[r²SCAN] ZrHfSe6 (Pm): electron effective mass m* = 0.32 m₀
[r²SCAN] rock-salt BaO (Fm-3m): electron effective mass m* = 0.51 m₀; vs observed: BaO (phase not stated): electron mass = 0.59 m_e (600 K, Hall mobility)
[r²SCAN] HgCaO2 (R-3m): electron effective mass m* = 0.63 m₀
[r²SCAN] Zn4CaSe4S (Imm2): electron effective mass m* = 0.19 m₀
[r²SCAN] La3GeI5 (P2_1/m): electron effective mass m* = 0.41 m₀
[r2SCAN+rVV10] Mg2SbI (R-3m): electron effective mass m* = 0.24 m₀
[r2SCAN+rVV10] GaGeSe (P6_3mc): electron effective mass m* = 0.12 m₀
[r²SCAN] CaGeN2 (P2_12_12_1): electron effective mass m* = 0.35 m₀